Task: estimate the r2SCAN+rVV10 result for a lone Cu adatom on two epitaxial Mo monolayers strained to the in-plane lattice of the underlying Ta(110) (remark: not checked against measurements; the added element's arrangement is assumed).
Answer: hopping diffusion barrier in the easiest direction 0.320 eV

Q: What does r2SCAN+rVV10 give for a single Cu adatom on W(110) with Ru in a quarter of its top layer (remark: not checked against measurements; the added element's arrangement is assumed)?
A: The hopping diffusion barrier in the easiest direction is 0.370 eV.

Q: What does DFT (PBEsol) give for a single Ni adatom on graphene (remark: the same calculation in r2SCAN+rVV10 missed its lab check on barriers)?
A: The hopping diffusion barrier in the easiest direction is 0.369 eV.

Task: estimate the DFT (PBEsol) result for a single Ru adatom on Ru(0001) with Al in a quarter of its top layer (remark: not checked against measurements; functionals disagree on its spin; the added element's arrangement is assumed).
Answer: hopping diffusion barrier in the easiest direction 0.775 eV

Q: What does rev-vdW-DF2 give for a Hf adatom on bare TiN(100) (remark: the same calculation in r2SCAN+rVV10 missed its lab check on barriers; the program warned about an electronic state)?
A: The hopping diffusion barrier in the easiest direction is 0.149 eV.

Task: estimate the DFT (PBEsol) result for an isolated Cu adatom on Rh(111) under 1.5% biaxial tensile strain (remark: not checked against measurements).
Answer: hopping diffusion barrier in the easiest direction 0.124 eV

Task: estimate the r2SCAN+rVV10 result for a single H adatom on Cu(110) (remark: this method missed its lab check on barriers).
Answer: hopping diffusion barrier in the easiest direction 0.154 eV

Task: estimate the HSE06//r2SCAN+rVV10 result for a single Ni adatom on Si(100)-(2×1):H (1 H per Si dimer atom) (remark: the same calculation in r2SCAN+rVV10 missed its lab check on barriers; the adatom is metastable, as it's lower once it enters or rearranges the surface; it lies within the top layers, so is no ordinary adatom).
Answer: hopping diffusion barrier in the easiest direction 1.194 eV and hopping diffusion barrier in the second easiest direction 1.479 eV

Q: What does r2SCAN+rVV10 give for one adsorbed Si atom on an Ti(0001) substrate (remark: this method missed its lab check on barriers)?
A: The hopping diffusion barrier in the easiest direction is 0.040 eV and the barrier for exchange with a surface atom is 1.081 eV.

Q: What does r2SCAN+rVV10 give for a single Pt adatom on Pt(110) (remark: this method missed its lab check on barriers; the slab's magnetism may be an artefact)?
A: The hopping diffusion barrier in the easiest direction is 1.062 eV, the hopping diffusion barrier in the second easiest direction is 1.693 eV and the barrier for exchange with a surface atom is 0.791 eV.

Q: What does RPBE give for a single Ir adatom on Ir(111) with Ti in a quarter of its top layer (remark: not checked against measurements; the added element's arrangement is assumed)?
A: The hopping diffusion barrier in the easiest direction is 0.411 eV.

Task: estimate the RPBE result for a single Mo adatom on Mo(110) with Ga in a quarter of its top layer (remark: not checked against measurements; the added element's arrangement is assumed).
Answer: hopping diffusion barrier in the easiest direction 1.252 eV and barrier for exchange with a surface atom 1.060 eV